Computed values

[r²SCAN + T-matrix and Boltzmann transport] 4H-CSi, Mn on the C site, polytype 4H, k site, charge state +1, 2 unpaired e⁻, off-site Mn_i-V_C-like configuration, carrier scattering excluded, N_def = 1E20/cm³ (remark: this method missed its lab check on dopants that give free carriers; the defect's scattering is probably a little low; leaves out scattering by the defect's spin or reorientation): phonon thermal conductivity normal to the c-axis at 300 K = 168 W/mK, κ_ph(300 K) along c = 153 W/mK
[PBEsol (partly with r²SCAN force constants) + T-matrix and Boltzmann transport] zinc indium gallium oxide (ZnInGaO4) (space group R3m), sodium substitutional on indium, ordered supercell, charge state 0, isotropic average (remark: the same calculation in r2SCAN missed its lab check; the real, disordered material conducts heat much less well): phonon thermal conductivity at 300 K and a defect density of 1 × 10¹⁷ cm⁻³ = 22.7 W/mK, lattice thermal conductivity κ_L (300 K, 1e18 defects/cm³) = 22.6 W/mK, 300 K lattice thermal conductivity at a defect density of 1E19 cm-3 = 21.2 W/mK, 300 K lattice thermal conductivity at a defect density of 1E20 cm-3 = 15.1 W/mK, lattice part of the thermal conductivity at 300 K with 1 × 10²¹ defects per cm³ = 6.88 W/mK
[r²SCAN + T-matrix and Boltzmann transport] AlSb (space group F-43m), Fe on Al's site, neutral, 5 unpaired electrons (remark: this method missed its lab check; leaves out scattering by the defect's spin or reorientation): phonon thermal conductivity at 300 K and a defect density of 1 × 10¹⁷ cm⁻³ = 62.7 W/mK, lattice thermal conductivity κ_L (300 K, 1e18 defects/cm³) = 62.2 W/mK, 300 K lattice thermal conductivity at a defect density of 1E19 cm-3 = 57.3 W/mK, 300 K lattice thermal conductivity at a defect density of 1E20 cm-3 = 36.8 W/mK, lattice part of the thermal conductivity at 300 K with 1 × 10²¹ defects per cm³ = 14.3 W/mK
[PBEsol (partly with r²SCAN force constants) + T-matrix and Boltzmann transport] 2H-AlN, carbon substitutional on nitrogen, orientationally averaged, +5 charge state, C displaced on relaxation into an interstitial–vacancy-like pair, without phonon–carrier scattering (remark: the same calculation in r2SCAN missed its lab check on dopants that give free carriers; the defect's scattering is probably a little low): phonon thermal conductivity at 300 K and a defect density of 1 × 10¹⁷ cm⁻³ = 311 W/mK, lattice thermal conductivity κ_L (300 K, 1e18 defects/cm³) = 295 W/mK, 300 K lattice thermal conductivity at a defect density of 1E19 cm-3 = 211 W/mK, 300 K lattice thermal conductivity at a defect density of 1E20 cm-3 = 84.5 W/mK